Compound & Space group & System & Method & Result \\
\hline
MgCd3Hg3Te7 & #160 & +2% biaxial strain parallel to (0001) & DFT (PBEsol) & cell parameter a 4.693 Å; c-axis lattice parameter 77.21 Å; density 6.281 g/cm³; average distance from each atom to its closest neighbor 2.823 Å; d_min(Hg–first shell) 2.832 Å; longest Hg bond length in the first coordination shell 2.848 Å \\
SrPdF4 & I4/mcm & on the lattice of BaPdF4 & DFT (PBEsol) & conduction-band effective mass 1.91 m0 \\
ScYN2 & #123 & with the lattice vectors of ScInN2 & DFT-LDA & G_H 171.4 GPa; Young's modulus E in the Hill approximation 421.5 GPa; C11 491.1 GPa; C12 193.3 GPa; C13 115.9 GPa; C33 509.5 GPa \\
GeBi2Te4 & - & 2D sheet, under an in-plane biaxial strain of -0.8% & revPBE & calculated electronic band gap 0.55 eV \\